With r²SCAN+rVV10, we obtain for tetragonal W4Ta5 in I4/mmm a net moment of 0.0 μB per atom.
Calculations on tetragonal ZnAg2GeTe4 in I-4 (temperature: 300, bands: hse06, doping: 19) with r²SCAN's bands fitted to HSE06's (with spin-orbit coupling) yield a band gap of the bands used, in HSE06 with spin-orbit coupling, negative for an overlap of 0.86 eV.
With DFT-r2SCAN, we obtain for Ba7As3 in P63mc (remark: the magnetic order is undecided) a net moment of 0.1 μB per atom.
With r²SCAN+rVV10, we obtain for trigonal Li2SrSiO4 (lithium strontium orthosilicate) in P3121 a calculated band gap of 5.3 eV.
With a fit to the RPA's screening (on r²SCAN's bands), we obtain for rhombohedral InPF6 in R-3 an inverse range of the screening of 1.36 Å⁻¹.
Calculations on tetragonal Rh5FeMg4 in P4/mmm with DFT-r2SCAN yield a ratio of the second-greatest to the greatest of the three principal plasma energies of 1, a share of sunlight that a flat surface absorbs of 36 %, a transmittance of daylight through a film 10 nm thick of 27 %, a plasmonic quality −ε1/ε2 at 633 nm of 0.25, a reflectance at 633 nm of 56 % and a contrast of the reflectance between polarisations at 633 nm of 3 points.
With r²SCAN, for the best-conducting or the mean polarisation, we obtain for trigonal In3AgSr2 in P3m1 (remark: above a zero of ε1 at 3.61 eV that is too damped to count) an energy of the lowest plasmon for the best-conducting or the mean polarisation of 10.43 eV.
Calculations on orthorhombic Tl2Li2GeTe4 in Ibam (temperature: 600, bands: hse06, carriers: electrons, doping: 19) with perturbation theory (r²SCAN) yield an electronic permittivity, as AMSET was given it of 8.7.